Simulation summary

Calculations on TiZn2Ge (P4/mmm) with PBEsol yield a density of states N(E) averaged over approximately E_F ± 0.2 eV of 0.331 states/eV per atom, an average band velocity magnitude at E_F of 6.052 10⁵ m/s, a modulus of rigidity (Hill average) of 67.58 GPa, an isotropic Young's modulus in the Voigt–Reuss–Hill (VRH) scheme of 170.4 GPa, an elastic tensor component C11 of 215.1 GPa and an elastic tensor component C12 of 83.45 GPa.